Computed values

| Compound | Space group | Case | Method | Remark | Result |
|---|---|---|---|---|---|
| Pd5PtGe3 | Amm2 | - | LDA | - | density of states within about 0.4 eV of the Fermi level 0.227 states/eV per atom; energy of mixing from Pd2Ge and Pt2Ge in the P-62m structure -2.673 meV/atom |
| Li1 Na1 Nb2 O6 | R3 | $\mathrm{Ta_{Nb}}$ (site 2 of 2), substitution level 1/8 | r²SCAN | doubtful: it includes the strain energy of another functional's geometry | substitution energy -1.24 eV |
| Al9 Au1 Ca1 Co1 | P$\bar{6}$m2 | neutral $\mathrm{V_{Al}}$ (2-fold site), 24-site supercell | PBEsol | - | mean outward shift of the defect site's first shell of neighbours -0.061 Å; largest shift of a host atom 0.154 Å |
| ordered Ge$_{1.5}$Si$_{1.5}$C | P3m1 | $\mathrm{Ga_{Si}}$ (site 2 of 3), substitution level 1/12 | PBE | doubtful: it includes the strain energy of another functional's geometry | substitution energy -1.08 eV |